Simulation summary

| Compound | Method | Result |
|---|---|---|
| bcc Ta(100) on top of orthorhombic CaSO4(010) | r²SCAN+rVV10 | smallest cross-interface atomic separation 2.35 Å; interfacial dipole energy 1.06 eV |
| orthorhombic CuTe(001) on top of hexagonal BN(0001) | r²SCAN+rVV10 | smallest cross-interface atomic separation 3.59 Å; interfacial dipole energy 0.200 eV |
| hexagonal Be(0001) on top of orthorhombic SrZrO3(101), coincidence cell 2 | r²SCAN+rVV10 | smallest cross-interface atomic separation 1.58 Å; interfacial dipole energy 2.16 eV |
| hexagonal NbN(10-10) on top of hexagonal AgCoO2(10-10) | r²SCAN+rVV10 | smallest cross-interface atomic separation 2.05 Å; interfacial dipole energy 0.375 eV |
| hexagonal CuS(0001) on top of cubic CoSi(100) | r²SCAN+rVV10 | smallest cross-interface atomic separation 2.29 Å |
| B2 HoRh(110) on top of cubic ZnGa2O4(110) | r²SCAN+rVV10 | smallest cross-interface atomic separation 2.07 Å; interfacial dipole energy -1.03 eV |
| β′-TaRu(110) on top of orthorhombic AlO2H(100) | r²SCAN+rVV10 | smallest cross-interface atomic separation 2.02 Å; interfacial dipole energy 1.96 eV |
| fcc Cu(110) on top of trigonal GaPO4(10-12), coincidence cell 3 | r²SCAN+rVV10 | smallest cross-interface atomic separation 1.92 Å; interfacial dipole energy -2.88 eV |
| marcasite-type NiSb2(110) on top of tetragonal ZnGeAs2(110) | r²SCAN+rVV10 | smallest cross-interface atomic separation 2.37 Å; interfacial dipole energy -0.0548 eV |
| fcc Cu(111) on top of tetragonal AlGaAs2(100) [zincblende (110)], coincidence cell 3 | r²SCAN+rVV10 | smallest cross-interface atomic separation 2.35 Å; interfacial dipole energy 0.267 eV |
| fcc Cu(111) on top of orthorhombic Ca2SnO4(010) | r²SCAN+rVV10 | smallest cross-interface atomic separation 1.94 Å; interfacial dipole energy -0.228 eV |
| P-3m1 Sb2Te(0001) on P63/mmc LiO(10-10) | r²SCAN+rVV10 | smallest cross-interface atomic separation 3.02 Å; interfacial dipole energy 0.723 eV |
| tetragonal Sn(100) on top of orthorhombic Au2O3(100) | r²SCAN+rVV10 | smallest cross-interface atomic separation 1.99 Å; interfacial dipole energy -1.75 eV |
| tetragonal TiAl3(001) on top of cubic GaAs(110) | r²SCAN+rVV10 | smallest cross-interface atomic separation 2.60 Å; interfacial dipole energy -0.248 eV |
| rock-salt TmN(100) on top of cubic Si(111), coincidence cell 2 | r²SCAN+rVV10 | smallest cross-interface atomic separation 1.81 Å |
| tetragonal ZnSnAs2(100) on top of cubic AlP(100) | r²SCAN+rVV10 | smallest cross-interface atomic separation 2.33 Å; interfacial dipole energy -1.01 eV |